Computed values

SnSiO4 (P2) by MACE-MPA-0 (machine-learned potential) => compression modulus 35 GPa
CoCu (No. 65), at p = 10 GPa by vdW-DF-cx => mean density of states in a window of roughly ±0.2 eV centred on E$_F$ 1.014 states/eV per atom, mean Fermi speed 3.137 10⁵ m/s, DOS spin polarization near E$_F$ -65.80 %, largest local magnetic moment (spin contribution) 1.535 μ_B